Q: What does rVV10 give for P$_{2}$Te$_{2}$S (space group #166)?
A: The hole mass (harmonic mean over directions) is 0.248 m_e, the shear modulus (Hill average) is 24.72 GPa, the Young's modulus (Hill average) is 61.46 GPa, the elastic constant C11 is 111.0 GPa, the elastic constant C12 is 22.64 GPa and the elastic constant C13 is 19.75 GPa.

Q: What does vdW-DF2 give for MgLiNaS$_{2}$ (space group #156) (remark: doubtful)?
A: The hole mass (harmonic mean over directions) is 1.110 m_e.

Task: estimate the rev-vdW-DF2 result for PtS$_{2}$Cl$_{2}$ (space group #12) (remark: doubtful).
Answer: hole mass (harmonic mean over directions) 0.880 m_e

Q: What does OFR2 give for SnAuAs (space group #160)?
A: The hole mass (harmonic mean over directions) is 0.245 m_e.